DFT results

- MoSi2-type Ti2Pd in I4/mmm, Rh substituting for Pd, 1 in 9: PBEsol substitution energy -0.4 eV
- Ag3 Se3 Sn1 in R-3, Sn-site Ga, substitution level 1/4: PBEsol substitution energy 0.2 eV
- stibnite Sb<sub>2</sub>S<sub>3</sub> in Pnma, Sb-site Ca (3-fold site), substitution level 1/16: r2SCAN+rVV10+SOC (remark: doubtful: it includes the strain energy of another functional's geometry) substitution energy -3.3 eV
- Cu3AsS4 in I-42m, Pb substituting for As, 1 in 4: PBEsol substitution energy 0.0 eV
- Au1 Na1 Pb1 Te2 in P-1, Pb-site Ag, substitution level 1/6: SevenNet-l3i5 (machine-learned potential) (remark: doubtful: it relaxed to a cell whose proportions differ from the given one's by over 8%) substitution energy 0.6 eV
- Mo1 O7 Se1 Zn2 in P2<sub>1</sub>, O-site N (site 6 of 7), substitution level 1/28: PBEsol substitution energy 4.9 eV
- Al1 Ga1 S4 Sr1 in P4/nbm, Al-site Sn, substitution level 1/4: HSE06 (remark: doubtful: it includes the strain energy of another functional's geometry) substitution energy 3.9 eV
- Al1 O5 Sc1 Ti1 in Cmc2<sub>1</sub>, O-site F (site 4 of 5), substitution level 1/30: PBEsol substitution energy 0.3 eV
- ordered CoAs<sub>0.25</sub>Sb<sub>0.75</sub> in Pmm2, As-site Bi, substitution level 1/4: HSE06 (remark: doubtful: it includes the strain energy of another functional's geometry) substitution energy 1.0 eV
- monoclinic MgWO<sub>4</sub>, W-site Ir, substitution level 1/8: r2SCAN substitution energy 7.4 eV
- Cr1 Ir3 in Pm-3m, Cr-site Ru, substitution level 1/8: LDA (remark: doubtful: it includes the strain energy of another functional's geometry) substitution energy 0.9 eV
- Al2 As6 Ga3 In1 in P1, As-site Ge (site 6 of 6), substitution level 1/12: PET-OMat-S+D3(BJ) (machine-learned potential) substitution energy 1.3 eV
- Al6AsSb5 in C2, Sn substituting for Sb (site 2 of 3), 1 in 20: optB88-vdW (remark: doubtful: it includes the strain energy of another functional's geometry) substitution energy 1.0 eV
- lithium niobate-type MgTiO<sub>3</sub>, Mg-site W, substitution level 1/8: TM (remark: doubtful: it includes the strain energy of another functional's geometry) substitution energy 5.3 eV
- Ni1 P2 Y1 in I-4m2, P-site As, substitution level 1/18: r2SCAN+SOC (remark: doubtful: it includes the strain energy of another functional's geometry) substitution energy 0.4 eV
- AgCu3Zn4 in P4/mmm, Au substituting for Cu (site 3 of 3), 1 in 12: vdW-DF3-opt2 (remark: doubtful: it includes the strain energy of another functional's geometry) substitution energy -0.1 eV
- Sn1 Ti3 in Pm-3m, Sn-site Zn, substitution level 1/8: r2SCAN substitution energy 0.8 eV
- Ca3 La1 Pt8 in Cm, Ca-site Sr (next to 4 Ca and 12 Pt), substitution level 1/9: PBEsol substitution energy 0.3 eV
- Rh1 Ru3 Y4 in P4/mmm, Ru-site Ag (site 2 of 3), substitution level 1/12: SCAN+rVV10 (remark: doubtful: it includes the strain energy of another functional's geometry) substitution energy -0.6 eV
- BiSb2GaTe6 in P1, Se substituting for Te (site 2 of 6), 1 in 18: BEEF-vdW (remark: doubtful: it includes the strain energy of another functional's geometry) substitution energy -0.8 eV
- Co2 P1 Si1 Y1 in I4mm, Co-site Fe, substitution level 1/10: r2SCAN (remark: doubtful: it includes the strain energy of another functional's geometry) substitution energy 0.5 eV
- Ir6 Mn1 Ti5 in Immm, Ti-site vanadium (next to 8 Ir), substitution level 1/10: PBEsol substitution energy 0.9 eV
- C14 Laves phase KAg<sub>2</sub>, K-site Rb, substitution level 1/12: WC (remark: doubtful: it includes the strain energy of another functional's geometry) substitution energy 0.2 eV
- alpha-MgAgSb, Sb-site Te, substitution level 1/8: PBEsol substitution energy 0.1 eV